* tetragonal (P42/nmc) HfO2 with Sr on 3.12% of the cation sites and compensating vacancies on 1.56% of the O sites, stress-free, one quasi-random Hf31SrO63 cell: HSE06 on r²SCAN+rVV10 geometries (remark: not checked against measurements; the tetragonal cell is distorted, and is tetragonal only on average) calculated band gap E_g (counting any defect levels) 5.93 eV
* an extra Ru atom in hydrogenated amorphous silicon carbonitride (SiCN:H) with 21% H, mean over cells' lowest sites: r2SCAN meta-GGA (remark: not checked against measurements; the glass is a bond-switching model; charge or spin leaves the guest in some cells; the guest binds to a flaw of the glass in some cells; inside a band) (2+/3+) triple donor level above the valence band -0.37 eV
* Si3N4 in non-crystalline form, one He atom, in the ring of 4 Si and 4 N forming one cell's limiting constriction, whose centre lies 1.75 Å from the nearest atom of the undistorted network, shortest contact 1.98 Å for He···N: r²SCAN+rVV10 (remark: a learned potential made the glass) distance covered in the barrier-crossing hop 6.5 Å, largest net atomic displacement in the glass network on barrier crossing 0.2 Å, saddle-point energy of that single hop relative to its higher-energy endpoint (lower-precision settings) 1.29 eV, saddle-point energy of that single hop relative to its lower-energy endpoint (lower-precision settings) 1.61 eV
* RuOBr2 + Br⁺ + 2e⁻ channel in the electron ionization of gas-phase RuOBr3: CCSD(T)//ωB97X-D3(BJ) (remark: not checked against measurements; some of this molecule's thresholds have a large triples correction; a ground state's spin is unsure; spin-contaminated) thermochemical onset at 0 K 13.52 eV